Ag₃Al₂Sr [P6/mmm], -1.5% uniaxial strain along [0001] by MACE-MPA-0 (machine-learned potential) => V/N 21.4 Å3/atom
Cl₃CuNa₂ [I4/mmm] by RPA@r2SCAN => formation energy per atom -1.57 eV/atom